{"formula": "Sn8Si7C", "sg": "P1, #1", "case": "substitutional Co on the Si site (CoSi) (site 7 of 7), 1/14 substitution", "xc": "PBEsol", "electronic density of states near the Fermi level (within about 0.4 eV) [states/eV per atom]": 0.251}
{"formula": "CuRu4Ni3", "sg": "P2/m", "xc": "LDA", "electronic density of states near the Fermi level (within about 0.4 eV) [states/eV per atom]": 1.328}
{"formula": "delta′-NbN", "sg": "P63/mmc", "case": "Ge substituting for Nb, 1 in 18", "xc": "r²SCAN+SOC", "electronic density of states near the Fermi level (within about 0.4 eV) [states/eV per atom]": 0.244}
{"formula": "Nb14VPt", "sg": "P4/mmm, #123", "case": "neutral Nb vacancy (Vac_Nb) (site 3 of 5), calculated in a cell of 32 atoms", "xc": "HSE06", "electronic density of states near the Fermi level (within about 0.4 eV) [states/eV per atom]": 0.812}
{"formula": "Hf2Zr2TiN5", "sg": "I4mm, #107", "case": "neutral Zr antisite on the Hf site (ZrHf) (site 1 of 2), calculated in a cell of 50 atoms", "xc": "HSE06", "electronic density of states near the Fermi level (within about 0.4 eV) [states/eV per atom]": 0.306}
{"formula": "BaSn2Ge2", "sg": "I4/mmm, #139", "xc": "HSE12", "electronic density of states near the Fermi level (within about 0.4 eV) [states/eV per atom]": 0.305}
{"formula": "CaMgSn6", "sg": "P4/mmm, #123", "case": "substitutional Y on the Ca site (YCa), 1/4 substitution", "xc": "r2SCAN", "electronic density of states near the Fermi level (within about 0.4 eV) [states/eV per atom]": 0.440}
{"formula": "RaMnN3", "sg": "Cmcm", "case": "neutral Mn vacancy, 30-atom cell", "xc": "PBEsol", "electronic density of states near the Fermi level (within about 0.4 eV) [states/eV per atom]": 0.373}
{"formula": "Ba2MgSbO6", "sg": "Fm-3m, #225", "case": "substitutional Si on the Sb site (SiSb), 1/4 substitution", "xc": "SCAN+rVV10", "remark": "doubtful: the average over energy may be far from the value at the Fermi level itself, and can even change the other way", "electronic density of states near the Fermi level (within about 0.4 eV) [states/eV per atom]": 0.605}
{"formula": "Ba2CaYTe4", "sg": "P2/m, #10", "case": "substitutional La on the Y site (LaY), 1/4 substitution", "xc": "r²SCAN+rVV10", "electronic density of states near the Fermi level (within about 0.4 eV) [states/eV per atom]": 0.319}
{"formula": "Sc2RuZn2", "sg": "I4/mmm", "case": "Cu substituting for Zn, 1 in 10", "xc": "r2SCAN", "electronic density of states near the Fermi level (within about 0.4 eV) [states/eV per atom]": 0.297}
{"formula": "Sr2Pd4InAs3", "sg": "C222, #21", "case": "substitutional Pt on the Pd site (PtPd) (site 1 of 3), 1/12 substitution", "xc": "r2SCAN", "electronic density of states near the Fermi level (within about 0.4 eV) [states/eV per atom]": 0.509}
{"formula": "A15 Mo3Ir", "case": "substitutional Cd on the Mo site (CdMo), 1/24 substitution", "xc": "HISS", "electronic density of states near the Fermi level (within about 0.4 eV) [states/eV per atom]": 0.620}
{"formula": "TiMoSi3C5", "sg": "P3m1, #156", "case": "substitutional In on the Mo site (InMo), 1/4 substitution", "xc": "PBEsol", "remark": "doubtful: the average over energy may be far from the value at the Fermi level itself, and can even change the other way", "electronic density of states near the Fermi level (within about 0.4 eV) [states/eV per atom]": 0.266}
{"formula": "Hf2TaAlC3", "sg": "R3m, #160", "xc": "HSE06", "electronic density of states near the Fermi level (within about 0.4 eV) [states/eV per atom]": 0.267}
{"formula": "Y5Ir2Sb", "sg": "I4/mcm, #140", "case": "substitutional La on the Y site (LaY) (3-fold site), 10% La substitution", "xc": "HSE12s", "electronic density of states near the Fermi level (within about 0.4 eV) [states/eV per atom]": 0.719}